crystal  symmetry  case  theory  remark  result
polar orthorhombic ZrO$_{2}$ (space group 29) with cation-site La at 6.25% and compensating O vacancies on 1.56% of the O sublattice  -  film orientation (001), biaxial strain -3%, one Zr$_{30}$La$_{2}$O$_{63}$ SQS, switching path: uniform, via Pbcm, oxygen through the cation planes  r2SCAN+rVV10  not checked against measurements  ferroelectric switching barrier 94.9 meV per formula unit; energy of the switched state referenced to the as-built state, dopants staying on the same sites 6.7 meV per formula unit; ½ΔP on switching, c-axis component 61.9 μC/cm2
polar orthorhombic (Pca21) Hf0.5Zr0.5O2 with Ag on 6.25% of the cation sites and compensating vacancies on 4.69% of the O sites  -  stress-free, one quasi-random Hf15Zr15Ag2O61 cell, single domain, axis 1 the long one and 3 along the polarization as counted from fluorite  r2SCAN+rVV10  not checked against measurements  stiffness matrix element C44 67 GPa; stiffness matrix element C55 67 GPa; stiffness matrix element C66 88 GPa
an O vacancy with 2 N in place of 2 O beside it near the interface of amorphous HfO2 on amorphous InGa3Zn2O8  -  0.7 Å into the amorphous InGa3Zn2O8 from interface 1  r2SCAN  one site in one model; one charge is only metastable; the glass itself may hold the carrier; involves a charge at which two N have bonded as N2 or its anion; the defect moves or rebonds away from this site; includes a wider rearrangement of the stack; the same calculation in HSE06 missed its lab check  (+5/+4) charge transition level above the VBM of amorphous InGa$_{3}$Zn$_{2}$O$_{8}$ 2.12 eV; (+4/+3) charge transition level above the VBM of amorphous InGa$_{3}$Zn$_{2}$O$_{8}$ 2.19 eV
monoclinic ZrO2  P21/c  Y on Zr's site next to Y on Zr's site, charge -1, spin 1/2, about C1 symmetry, nucleus: O with 2 Zr at 2.00 to 2.10 Å and 1 Y at 2.18 Å, 2.86 Å from the atom with the most spin  HSE06  this charge is never the stable one  ¹⁷O Fermi contact term -3.77 MHz; ¹⁷O dipolar hyperfine coupling T (A∥ = a$_{iso}$ + 2T) -3.71 MHz; e²qQ/h for ¹⁷O 1.20 MHz; nuclear quadrupole coupling asymmetry η 0.24; net unpaired spin inside the atomic Voronoi polyhedron 0.020 electrons; s contribution to the site's PAW-sphere spin magnetisation 0.001 electrons
amorphous In-Ga-Zn-O (In:Ga:Zn = 2:3:1)  -  O atom (of a hydroxyl; neighbours Ga at 1.91 Å (which has 4 O), In at 2.25 Å (5 O), Zn at 2.45 Å (5 O); H at 0.982 Å; 0.98 Å from the defect) at interstitial H (charge +1; as a hydroxyl; nearest metals Ga at 2.5 Å, In at 2.7 Å, In at 2.9 Å, Zn at 3.1 Å and Ga at 3.1 Å)  HSE06 ΔSCF on r2SCAN geometries  a learned potential made the glass; without the cell's charged background, about 0.2 eV higher per unit of positive charge  O 1s chemical shift in binding energy, referenced to the average of all O sites in the defect-free film 0.97 eV
p(2×2)-O on Ir(111) at a quarter monolayer in fcc hollows  -  gain peak (mostly the C-H stretch of CH2 bonded to two C; the lower in wavenumber of 2 such) in the infrared difference spectrum (after less before, reacting groups only, field normal to the surface, 20 cm-1 line width) of the step Ru(EtCp)2 → C14H17Ru* + H* (Ru(EtCp)2 dissociates at a C-H bond of an ethyl's CH3), supercell cross-section 1.0 nm²  r2SCAN+rVV10  such values missed their lab check in r2SCAN+rVV10; the product may have lower forms  vibrational frequency in the harmonic approximation 2779 1/cm
formation of CrO$_{2}$Cl and SiCl$_{4}$ from CrO$_{2}$Cl$_{2}$ and SiCl$_{3}$ via gas-phase abstraction  -  -  CCSD(T)//ωB97X-D3(BJ)  the same calculation in ωB97M-V missed its lab check on transition metals' reaction enthalpies; a large T1 diagnostic  Δ$_{r}$H(298 K) -168.5 kJ/mol
reaction SiHCl3* → SiHCl2* + Cl* on Si-terminated tetragonal MoSi2(112) precovered with 3.6 (Cp) per nm²  -  cell cross-section 1.65 nm^2  rev-vdW-DF2  this method missed its lab check on clean surfaces' barriers; the barrier may be too high, as the path starts above the reactants' lowest state; the layer rearranges into a higher form than its reference, and a lower one may exist; the search may have missed a lower arrangement of the layer; DFT didn't follow the whole path; the clean surface's cell may differ in width  coverage-induced shift of the transition-state energy from its clean-surface value, both relative to the gas phase 1.30 eV